DFT results

* Al8N2P4SbAs (Fmm2), +1.5% uniaxial strain along [001]: PBEsol mean atomic volume 18.5 Å3/atom
* In6IrO12 (R-3), uniaxial strain ε = -0.5% along [0001]: N12 mean atomic volume 12.1 Å3/atom
* Ge4SSe2Te (P2/m), at 1.5 GPa: GAM mean atomic volume 24.6 Å3/atom
* Ni6Sc4SiGe (P-3m1), uniaxial strain ε = -1.6% along [11-20]: r²SCAN mean atomic volume 13.8 Å3/atom